DFT results

r²SCAN+U gives SrCrO3 (space group P4/mmm) a formation energy from the elements of -2.63 eV/atom.
learned potential, on a structure that it relaxed and DFT didn't predicts that the (210) surface of NbFeP (space group Pnma) has an E_ads(N) (MLIP relaxation and energy) of -0.79 eV.
PET-MAD predicts that a trigonal Sn2Zr3C2(0001) slab (space group P-3m1) has a transition-state energy for H2 dissociation (MLIP energies and geometries) of 0.58 eV, a ΔE_ads of undissociated H2 (relaxed and computed with an ML potential) of -0.19 eV and a dissociative adsorption energy of H2 with fragments on neighboring sites, relaxed and evaluated with a machine-learned potential of -0.22 eV.
r²SCAN gives rhombohedral Pb3Sb4O13 (space group R3m) a formation energy from the elements of -1.52 eV/atom.